Formula & Case & Method & Mean length of its Cl-Ga bonds to the surface (before the kick) [Å] & Bader charge of the kicked Cl (before the kick) [e] & Mean Bader charge of the Ga bonded to it (before the kick) [e] \\
\hline
GaN(0001) carrying 3 Cl per 4 outermost Ga & recoil ejection of Cl from the surface, kick along the outward normal to the Cl atom, which has 2 Cl-Ga bonds to the surface and lies 0.24 Å below the highest atom, 1.05 nm² cell at 0 K & r2SCAN meta-GGA & 2.48 & -0.59 & 1.62 \\